{"formula": "rhombohedral BiSiSe3", "sg": "R-3, #148", "case": "I_Se defect", "xc": "HSE06", "(-/+) transition level above the valence band [eV]": 0.97, "(-/+) transition level below the conduction band [eV]": 0.33}